At the r2SCAN level, orthorhombic Al₃Cu₂Sr (space group Cmcm) shows a current spin polarisation (positive for majority spin) of 0.00 %, a lowest plasma frequency ωp along any direction of 2.21 eV, a largest plasma energy ħω_p along any direction of 3.64 eV, a ρλ of 32.4 10⁻¹⁶ Ω m², a best-axis ρλ product of 25.2 10⁻¹⁶ Ω m² and a product of bulk resistivity and mean free path along the least favourable axis of 52.9 10⁻¹⁶ Ω m².
At the r2SCAN level, ScMn4Al8 (space group I4/mmm) shows a current spin polarisation (positive for majority spin) of 0.00 %, a lowest plasma frequency ωp along any direction of 2.29 eV, a largest plasma energy ħω_p along any direction of 3.27 eV, a ρλ of 27.6 10⁻¹⁶ Ω m², a best-axis ρλ product of 17.9 10⁻¹⁶ Ω m² and a product of bulk resistivity and mean free path along the least favourable axis of 37.8 10⁻¹⁶ Ω m².
At the r2SCAN level, orthorhombic AlFeHf (space group Cmcm) shows a current spin polarisation (positive for majority spin) of 0.00 %, a lowest plasma frequency ωp along any direction of 1.76 eV, a largest plasma energy ħω_p along any direction of 2.30 eV, a ρλ of 31.7 10⁻¹⁶ Ω m², a best-axis ρλ product of 26.0 10⁻¹⁶ Ω m² and a product of bulk resistivity and mean free path along the least favourable axis of 38.6 10⁻¹⁶ Ω m².
According to r2SCAN, tetragonal AlGaLa (space group I4₁md) has a current spin polarisation (positive for majority spin) of 0.00 %, a lowest plasma frequency ωp along any direction of 3.61 eV, a largest plasma energy ħω_p along any direction of 3.75 eV, a ρλ of 17.4 10⁻¹⁶ Ω m², a best-axis ρλ product of 17.3 10⁻¹⁶ Ω m² and a product of bulk resistivity and mean free path along the least favourable axis of 17.7 10⁻¹⁶ Ω m².
At the r2SCAN level, TiIr2 (space group Cmmm) shows a current spin polarisation (positive for majority spin) of 0.00 %, a lowest plasma frequency ωp along any direction of 3.86 eV, a largest plasma energy ħω_p along any direction of 5.71 eV, a ρλ of 10.2 10⁻¹⁶ Ω m², a best-axis ρλ product of 8.3 10⁻¹⁶ Ω m² and a product of bulk resistivity and mean free path along the least favourable axis of 17.2 10⁻¹⁶ Ω m².
According to r2SCAN, tetragonal FeGa₄Rh₅ (space group P4/mmm) has a current spin polarisation (positive for majority spin) of 0.00 %, a lowest plasma frequency ωp along any direction of 1.88 eV, a largest plasma energy ħω_p along any direction of 4.01 eV, a ρλ of 20.7 10⁻¹⁶ Ω m², a best-axis ρλ product of 15.3 10⁻¹⁶ Ω m² and a product of bulk resistivity and mean free path along the least favourable axis of 69.9 10⁻¹⁶ Ω m².
At the r2SCAN level, D022 NbAl3 (space group I4/mmm) shows a current spin polarisation (positive for majority spin) of 0.00 %, a lowest plasma frequency ωp along any direction of 1.54 eV, a largest plasma energy ħω_p along any direction of 1.76 eV, a ρλ of 77.6 10⁻¹⁶ Ω m², a best-axis ρλ product of 63.7 10⁻¹⁶ Ω m² and a product of bulk resistivity and mean free path along the least favourable axis of 87.0 10⁻¹⁶ Ω m².
According to r2SCAN, orthorhombic Al₂Cu₉La₃ (space group Immm) has a current spin polarisation (positive for majority spin) of 0.00 %, a lowest plasma frequency ωp along any direction of 2.98 eV, a largest plasma energy ħω_p along any direction of 4.21 eV, a ρλ of 17.3 10⁻¹⁶ Ω m², a best-axis ρλ product of 12.2 10⁻¹⁶ Ω m² and a product of bulk resistivity and mean free path along the least favourable axis of 22.9 10⁻¹⁶ Ω m².
According to r2SCAN, rhombohedral Rh₃Ti₄ (space group R-3) has a current spin polarisation (positive for majority spin) of 0.00 %, a lowest plasma frequency ωp along any direction of 2.61 eV, a largest plasma energy ħω_p along any direction of 3.36 eV, a ρλ of 15.2 10⁻¹⁶ Ω m², a best-axis ρλ product of 11.8 10⁻¹⁶ Ω m² and a product of bulk resistivity and mean free path along the least favourable axis of 17.9 10⁻¹⁶ Ω m².
At the r2SCAN level, Fe2Co13 (space group P-1) shows a current spin polarisation (positive for majority spin) of 68 %, a lowest plasma frequency ωp along any direction of 6.48 eV, a largest plasma energy ħω_p along any direction of 6.56 eV, a ρλ of 8.3 10⁻¹⁶ Ω m², a best-axis ρλ product of 8.1 10⁻¹⁶ Ω m² and a product of bulk resistivity and mean free path along the least favourable axis of 8.5 10⁻¹⁶ Ω m².
According to r2SCAN, Fe3CoAl4 (space group P4/mmm) has a current spin polarisation (positive for majority spin) of 0.00 %, a lowest plasma frequency ωp along any direction of 2.65 eV, a largest plasma energy ħω_p along any direction of 2.79 eV, a ρλ of 27.4 10⁻¹⁶ Ω m², a best-axis ρλ product of 24.2 10⁻¹⁶ Ω m² and a product of bulk resistivity and mean free path along the least favourable axis of 37.1 10⁻¹⁶ Ω m².
According to r2SCAN, tetragonal Al₄MnSc (space group I4/mmm) has a current spin polarisation (positive for majority spin) of 2 %, a lowest plasma frequency ωp along any direction of 2.30 eV, a largest plasma energy ħω_p along any direction of 4.26 eV, a ρλ of 19.9 10⁻¹⁶ Ω m², a best-axis ρλ product of 15.6 10⁻¹⁶ Ω m² and a product of bulk resistivity and mean free path along the least favourable axis of 45.2 10⁻¹⁶ Ω m².
According to r2SCAN, C16 Al₂Cu has a current spin polarisation (positive for majority spin) of 0.00 %, a lowest plasma frequency ωp along any direction of 8.38 eV, a largest plasma energy ħω_p along any direction of 8.98 eV, a ρλ of 7.9 10⁻¹⁶ Ω m², a best-axis ρλ product of 7.0 10⁻¹⁶ Ω m² and a product of bulk resistivity and mean free path along the least favourable axis of 8.5 10⁻¹⁶ Ω m².